Crystal, Symmetry, Method, Remark, Result
Zn2PtO4, No. 95, r²SCAN, signs depend on the cell's orientation, piezoelectric strain constant d14 0.3 pC/N
Hf3O3N2, No. 36, r²SCAN, signs depend on the cell's orientation, piezoelectric strain constant d15 -2.6 pC/N; piezoelectric strain constant d24 -1.2 pC/N; piezoelectric strain constant d31 -0.5 pC/N; piezoelectric strain constant d32 0.8 pC/N; piezoelectric strain constant d33 -2.9 pC/N
GaAlTeO6, P42nm, r²SCAN, signs depend on the cell's orientation, piezoelectric strain constant d15 0.2 pC/N; piezoelectric strain constant d31 0.0 pC/N; piezoelectric strain constant d33 0.0 pC/N
Zn2In2S5, No. 186, r²SCAN+rVV10 and r²SCAN, signs depend on the cell's orientation, piezoelectric strain constant d15 5.4 pC/N; piezoelectric strain constant d31 -2.2 pC/N; piezoelectric strain constant d33 13.4 pC/N
CaTeO3 (calcium tellurite), No. 4, r²SCAN, signs depend on the cell's orientation, piezoelectric strain constant d34 -3.7 pC/N; piezoelectric strain constant d36 4.5 pC/N
swedenborgite (NaBe4SbO7), -, r²SCAN, signs depend on the cell's orientation, piezoelectric strain constant d15 1.2 pC/N; piezoelectric strain constant d31 0.5 pC/N; piezoelectric strain constant d33 -0.9 pC/N
In4AsP3, No. 215, r²SCAN+rVV10 and r²SCAN, signs depend on the cell's orientation, piezoelectric strain constant d14 -0.2 pC/N
Zn2Co3O8, No. 186, r²SCAN+U and HSE06, signs depend on the cell's orientation, piezoelectric strain constant d15 0.6 pC/N; piezoelectric strain constant d31 0.6 pC/N; piezoelectric strain constant d33 -0.4 pC/N
Zn4SiS6, No. 9, r²SCAN, signs depend on the cell's orientation, piezoelectric strain constant d11 -1.5 pC/N; piezoelectric strain constant d12 0.1 pC/N; piezoelectric strain constant d13 1.0 pC/N; piezoelectric strain constant d15 -1.5 pC/N; piezoelectric strain constant d24 -2.3 pC/N; piezoelectric strain constant d26 2.7 pC/N
MgHgSe2, No. 122, r²SCAN+rVV10 and r²SCAN, signs depend on the cell's orientation, piezoelectric strain constant d14 13.1 pC/N; piezoelectric strain constant d36 13.3 pC/N
Ca3Mo2O7, Cc, r²SCAN+U and HSE06, signs depend on the cell's orientation, piezoelectric strain constant d31 2.3 pC/N; piezoelectric strain constant d32 2.6 pC/N; piezoelectric strain constant d33 -4.5 pC/N; piezoelectric strain constant d35 -0.5 pC/N
Co3MnTe4, No. 215, r²SCAN+U and PBEsol+U, signs depend on the cell's orientation, piezoelectric strain constant d14 -13.8 pC/N
beta-cuprous tetrachloroaluminate, -, r²SCAN+rVV10 and r²SCAN, signs depend on the cell's orientation, piezoelectric strain constant d15 -10.9 pC/N; piezoelectric strain constant d24 -7.7 pC/N; piezoelectric strain constant d31 -1.2 pC/N; piezoelectric strain constant d32 -7.4 pC/N; piezoelectric strain constant d33 6.4 pC/N
MnTiSnO6, No. 102, r²SCAN+U and HSE06, signs depend on the cell's orientation, piezoelectric strain constant d15 -1.3 pC/N; piezoelectric strain constant d31 -0.2 pC/N; piezoelectric strain constant d33 0.1 pC/N
VMoO5 (vanadyl molybdate), No. 8, r²SCAN+U+rVV10 and HSE06, signs depend on the cell's orientation, piezoelectric strain constant d11 2.7 pC/N; piezoelectric strain constant d12 3.6 pC/N; piezoelectric strain constant d13 -10.6 pC/N; piezoelectric strain constant d15 2.0 pC/N; piezoelectric strain constant d24 2.8 pC/N; piezoelectric strain constant d26 -2.5 pC/N
CaMn2SnO6, No. 146, r²SCAN+U and HSE06, signs depend on the cell's orientation, piezoelectric strain constant d11 -0.7 pC/N; piezoelectric strain constant d14 -3.5 pC/N; piezoelectric strain constant d15 4.9 pC/N; piezoelectric strain constant d22 -0.2 pC/N; piezoelectric strain constant d31 -1.0 pC/N; piezoelectric strain constant d33 7.4 pC/N
InB5O8(OH)2, C2, r²SCAN, signs depend on the cell's orientation, piezoelectric strain constant d14 -0.3 pC/N; piezoelectric strain constant d16 -1.4 pC/N; piezoelectric strain constant d21 -0.7 pC/N; piezoelectric strain constant d22 -2.8 pC/N; piezoelectric strain constant d23 0.2 pC/N; piezoelectric strain constant d25 -2.0 pC/N
MgZn2Te3, Cc, r²SCAN+rVV10 and r²SCAN, signs depend on the cell's orientation, piezoelectric strain constant d11 0.5 pC/N; piezoelectric strain constant d12 -0.5 pC/N; piezoelectric strain constant d13 0.0 pC/N; piezoelectric strain constant d15 0.0 pC/N; piezoelectric strain constant d24 0.3 pC/N; piezoelectric strain constant d26 -0.6 pC/N
Ge5Si11, No. 1, r²SCAN, signs depend on the cell's orientation, piezoelectric strain constant d31 0.0 pC/N; piezoelectric strain constant d32 0.0 pC/N; piezoelectric strain constant d33 0.0 pC/N; piezoelectric strain constant d34 0.0 pC/N; piezoelectric strain constant d35 0.0 pC/N; piezoelectric strain constant d36 0.0 pC/N
MgZnTi2O6, No. 146, r²SCAN, signs depend on the cell's orientation, piezoelectric strain constant d11 0.8 pC/N; piezoelectric strain constant d14 -2.4 pC/N; piezoelectric strain constant d15 -4.2 pC/N; piezoelectric strain constant d22 -0.8 pC/N; piezoelectric strain constant d31 -0.6 pC/N; piezoelectric strain constant d33 0.3 pC/N
Ca3Ru2O7, Cmc21, PBEsol+U, signs depend on the cell's orientation, piezoelectric strain constant d14 0.1 pC/N; piezoelectric strain constant d16 -2.0 pC/N; piezoelectric strain constant d21 2.8 pC/N; piezoelectric strain constant d22 -3.9 pC/N; piezoelectric strain constant d23 1.0 pC/N; piezoelectric strain constant d25 -1.6 pC/N
BiTaO4 (bismuth orthotantalate), No. 30, r²SCAN, signs depend on the cell's orientation, piezoelectric strain constant d15 114 pC/N; piezoelectric strain constant d24 86.8 pC/N; piezoelectric strain constant d31 -1.8 pC/N; piezoelectric strain constant d32 6.5 pC/N; piezoelectric strain constant d33 11.9 pC/N
CoV5O12, No. 1, r²SCAN+U and HSE06, signs depend on the cell's orientation, piezoelectric strain constant d11 -0.3 pC/N; piezoelectric strain constant d12 -1.4 pC/N; piezoelectric strain constant d13 1.0 pC/N; piezoelectric strain constant d14 0.3 pC/N; piezoelectric strain constant d15 -1.7 pC/N; piezoelectric strain constant d16 0.1 pC/N
ZnFeSn2O6, No. 1, r²SCAN+U and HSE06, signs depend on the cell's orientation, piezoelectric strain constant d31 0.5 pC/N; piezoelectric strain constant d32 -1.7 pC/N; piezoelectric strain constant d33 -2.1 pC/N; piezoelectric strain constant d34 -1.9 pC/N; piezoelectric strain constant d35 -9.7 pC/N; piezoelectric strain constant d36 -1.7 pC/N
WSeS (tungsten sulfide selenide), No. 187, r²SCAN+rVV10 and r²SCAN, signs depend on the cell's orientation, piezoelectric strain constant d22 0.0 pC/N
Mg4Se3S, No. 160, r²SCAN+rVV10 and r²SCAN, signs depend on the cell's orientation, piezoelectric strain constant d15 5.9 pC/N; piezoelectric strain constant d22 -3.9 pC/N; piezoelectric strain constant d31 2.8 pC/N; piezoelectric strain constant d33 -5.6 pC/N
Sr2RhRuO8, No. 1, r²SCAN and HSE06, signs depend on the cell's orientation, piezoelectric strain constant d11 8.3 pC/N; piezoelectric strain constant d12 -7.0 pC/N; piezoelectric strain constant d13 0.6 pC/N; piezoelectric strain constant d14 -7.5 pC/N; piezoelectric strain constant d15 -3.1 pC/N; piezoelectric strain constant d16 -0.7 pC/N
K2LiBO3, C2, r²SCAN, signs depend on the cell's orientation, piezoelectric strain constant d14 -12.6 pC/N; piezoelectric strain constant d16 -1.1 pC/N; piezoelectric strain constant d21 1.2 pC/N; piezoelectric strain constant d22 -1.2 pC/N; piezoelectric strain constant d23 1.1 pC/N; piezoelectric strain constant d25 6.2 pC/N
BaGe6N8, Imm2, r²SCAN, signs depend on the cell's orientation, piezoelectric strain constant d15 -2.9 pC/N; piezoelectric strain constant d24 5.2 pC/N; piezoelectric strain constant d31 -3.2 pC/N; piezoelectric strain constant d32 2.1 pC/N; piezoelectric strain constant d33 -2.3 pC/N
chalcopyrite CuInS2, I-42d, r²SCAN, signs depend on the cell's orientation, piezoelectric strain constant d14 5.4 pC/N; piezoelectric strain constant d36 8.4 pC/N
NiCr3(PO4)4, Pm, r²SCAN+U and HSE06, signs depend on the cell's orientation, piezoelectric strain constant d31 0.5 pC/N; piezoelectric strain constant d32 -0.2 pC/N; piezoelectric strain constant d33 -0.5 pC/N; piezoelectric strain constant d35 2.7 pC/N
TeSe5, No. 5, r²SCAN+rVV10 and r²SCAN, signs depend on the cell's orientation, piezoelectric strain constant d14 41.7 pC/N; piezoelectric strain constant d16 105 pC/N; piezoelectric strain constant d21 67.3 pC/N; piezoelectric strain constant d22 -80.1 pC/N; piezoelectric strain constant d23 0.7 pC/N; piezoelectric strain constant d25 -43.5 pC/N